Calculated properties

HSE06 run on CoPS4, sheet finished: conduction band minimum below the vacuum level = 4.36 eV